With HSE06, we obtain for Zr3PtNiAgAl3 [P-62m] (remark: doubtful: it includes the strain energy of another functional's geometry) a total-energy difference E − E(ordered P-6) of -6.982 meV atom⁻¹.
With MS-B86bl, we obtain for Y3IrCuNiAl3 [P-62c] (remark: doubtful: it includes the strain energy of another functional's geometry) a total-energy difference E − E(ordered P-6) of 3.600 meV atom⁻¹.